Simulation summary

clean Ta(110) surface, Cl atom (bonded to 4 Ta of the surface) of reacted MoCl5 (split into Mo (on Ta) and 5 × Cl (on Ta)), θ = 0.81 nm⁻² | PBEsol ΔSCF on r2SCAN+rVV10 geometries (remark: its lab check passed, but had no case like this; other products may be lower) | EB(Cl 2p3/2) (EF = 0, calibrated to one experimental line): 199.88 eV
Al(C₂H₅)₃ adsorbed on Al-terminated Al₃Ta(110) precovered with 5.0 I per nm², A = 1.4 nm² | rev-vdW-DF2 (remark: a rough estimate, and no saddle) | energy barrier for the molecule to penetrate the adlayer, relative to the gas phase: 0.16 eV
Si on Al's site near the interface of Al2O3 on Si(001), interface 2 between the lower (001) face of Si and amorphous Al₂O₃, 1.6 Å into the Al₂O₃, 4 O nearest neighbours | TASK (remark: one site in one model; one charge is only metastable; the same calculation in HSE06 missed its lab check) | Et − Ev (+1/-1), Si: 1.18 eV
(101) face of α-cristobalite SiO₂, hydroxylated with 4.9 single silanols per nm², then loaded with 2.5 HF per nm², one impact of a neutral 50 eV Ar atom, projectile launched perpendicular to the surface, aimed to miss oxygen 1.1 Å deep by 1.30 Å and silicon 2.1 Å deep by 0.26 Å, 0 K substrate, depths taken from the highest host atom, negative above it | r2SCAN molecular dynamics (remark: one trajectory, not a mean) | ΔE_pot(t = 0.8 fs): 0.00 eV | ΔE_pot(t = 5 fs): 0.04 eV | ΔE_pot(t = 9.2 fs): 0.18 eV | ΔE_pot(t = 13.4 fs): 0.43 eV | ΔE_pot(t = 17.6 fs): 1.02 eV | ΔE_pot(t = 21.8 fs): 4.26 eV
diamond cubic Si (Fd-3m), Bi on Si's site next to Se on Si's site, charge 0, spin 1/2, about C3v symmetry, nucleus: Si with 4 Si at 2.36 Å, 4.45 Å from the atom with the most spin, mean of 3 alike | PBEsol on HSE06 geometries (remark: probably depends on the cell's size) | ∫(ρ↑ − ρ↓) dV over the atom's Voronoi cell: 0.002 electrons
pristine (0001) facet of α-phase Al₂O₃, N atom (bonded to 2 C and Ta; one of 3 alike) of intact adsorbed Ta(NMe2)5, θ = 0.73 nm⁻² | r2SCAN+rVV10 (remark: partly dissociated, with a bond stretched by over 18%; at best metastable, as a reacted form is lower) | N-C bond length (min): 1.44 Å | largest bonded N–C distance: 1.45 Å | N–Ta bond length: 1.95 Å | Δz above the uppermost heavy atom of the adsorbate-free surface: 3.7 Å
Si(111) with an overlayer of Si₃N₄, N atom (bonded to 3 Si at 1.71 to 1.76 Å; 3.9 Å from the defect's centre; 4.3 Å into the amorphous Si3N4 from the interface) at an N vacancy (charge +1; 3.6 Å into the amorphous Si3N4 from the interface) in a stack | HSE06 ΔSCF (remark: atoms' shifts narrowly missed their lab check; one small model of the interface; atoms move off their sites) | EB(N 1s, with defect) − EB(N 1s, same atom without defect): 0.86 eV
CH₃C(CH)CH₂ adsorbate on Al/Cu-terminated η2-CuAl(001) slab (axes b < c < a) | rev-vdW-DF2 | minimum adsorbate–surface C–Al distance: 2.03 Å | maximum C–C bond distance in the adsorbate: 1.50 Å